Calculations on an ordered monolayer of the phosphonic acid C12H11O3P (R-PO(OH)2 → RPO3H* + H*, R = biphenyl-4-yl, H* on a surface anion) on clean (001) surface of monoclinic HfO<sub>2</sub> with r2SCAN+rVV10 on rev-vdW-DF2 geometries (remark: this kind of calculation missed its lab check; at one density or more, includes a rearrangement of the surface; at one density or more, protons moved, so the layer isn't quite the equation's product) yield a surface coverage giving the lowest energy per molecule, out of 2.53 and 3.79 of 2.53 molecules/nm².
Calculations on an ordered monolayer of the phosphonic acid C12H27O3P (R-PO(OH)2 → RPO3H* + H*, R = dodecyl, H* on a surface anion) on pristine (0001) face of the α polymorph of Al<sub>2</sub>O<sub>3</sub> with r2SCAN+rVV10 on rev-vdW-DF2 geometries (remark: this kind of calculation missed its lab check; at one density or more, protons moved, so the layer isn't quite the equation's product; at one density or more, includes a rearrangement of the surface) yield a grafting density σ with minimum energy per molecule (σ = 2.56, 3.41 or 5.11) of 2.56 molecules/nm².
With BEEF-vdW on rev-vdW-DF2 geometries, we obtain for an ordered monolayer of the thiol C11H25NS (R-SH → RS* + ½ H2, R = 11-aminoundecyl) on pristine Ru(0001) (remark: this kind of calculation missed its lab check) a grafting density σ with minimum energy per molecule (σ = 3.97, 4.54 or 5.29) of 5.29 molecules/nm².
Calculations on an ordered monolayer of the thiol C18H38S (R-SH → RS* + ½ H2, R = octadecyl) on bare Mo(110) with r2SCAN+rVV10 on rev-vdW-DF2 geometries (remark: this kind of calculation missed its lab check) yield a grafting density σ with minimum energy per molecule (σ = 3.58, 4.09 or 4.77) of 3.58 molecules/nm².
Calculations on an ordered monolayer of the thiol C6H6S (R-SH → RS* + ½ H2, R = phenyl) on pristine Cu(111) with optB88-vdW on rev-vdW-DF2 geometries (remark: this kind of calculation missed its lab check; without the metal adatoms that real thiolates bind) yield a grafting density σ with minimum energy per molecule (σ = 3.64, 4.55 or 5.21) of 3.64 molecules/nm².
Calculations on an ordered monolayer of the amine C4H11N (R-NH2 → RNH2*, R = butyl) on clean Cu<sub>2</sub>O(111) surface with optB88-vdW on rev-vdW-DF2 geometries (remark: this kind of calculation missed its lab check; a non-stoichiometric surface may be more stable; at one density or more, not every molecule is bonded to the surface; at one density or more, includes a rearrangement of the surface) yield a surface coverage giving the lowest energy per molecule, out of 3.23 and 4.84 of 3.23 molecules/nm².
With BEEF-vdW on rev-vdW-DF2 geometries, we obtain for an ordered monolayer of the thiol C8H18S (R-SH → RS* + ½ H2, R = octyl) on pristine W(110) (remark: this kind of calculation missed its lab check) a grafting density σ with minimum energy per molecule (σ = 3.54, 4.04 or 4.72) of 3.54 molecules/nm².
Calculations on an ordered monolayer of the thiol C4H10S (R-SH → RS* + H*, R = butyl, H* on a surface anion) on bare wurtzite ZnO(10-10) with BEEF-vdW on rev-vdW-DF2 geometries (remark: this kind of calculation missed its lab check) yield a grafting density σ with minimum energy per molecule (σ = 2.98, 3.98 or 4.47) of 3.98 molecules/nm².
With optB88-vdW on rev-vdW-DF2 geometries, we obtain for an ordered monolayer of the thiol C12H10S (R-SH → RS* + H*, R = biphenyl-4-yl, H* on a surface anion) on bare monoclinic WO3(001) (remark: this kind of calculation missed its lab check; at one density or more, protons moved, so the layer isn't quite the equation's product) a surface coverage giving the lowest energy per molecule, out of 1.84 and 3.69 of 3.69 molecules/nm².
Calculations on an ordered monolayer of the carboxylic acid C12H24O2 (R-COOH → RCOO* + H*, R = undecyl, H* on a surface anion) on bare (101)-oriented anatase TiO<sub>2</sub> substrate with optB88-vdW on rev-vdW-DF2 geometries (remark: this kind of calculation missed its lab check) yield a grafting density σ with minimum energy per molecule (σ = 2.58, 3.45 or 5.17) of 5.17 molecules/nm².
Calculations on an ordered monolayer of the carboxylic acid C12H24O2 (R-COOH → RCOO* + ½ H2, R = undecyl) on pristine Co(0001) with BEEF-vdW on rev-vdW-DF2 geometries (remark: this kind of calculation missed its lab check) yield a grafting density σ with minimum energy per molecule (σ = 3.81, 4.76 or 5.44) of 4.76 molecules/nm².